TiAlN2 (space group I41/amd), He trapped at a vacancy of N by RPBE on rescaled r2SCAN geometries (remark: not checked against measurements) → log10 of the vacancy concentration per host atom required to trap 50% of the He at 100 °C -19.8, log10 of the vacancy concentration per host atom required to trap 50% of the He at 400 °C -11.2, log10 of the vacancy concentration per host atom required to trap 50% of the He at 800 °C -7.2